First-principles data

crystal  space group  theory  calculated electronic band gap [eV]
orthorhombic gallium monoxide  Immm, No. 71  DD-PBE0  3.40
orthorhombic LaCuC₂  Amm2, No. 38  r²SCAN  0.00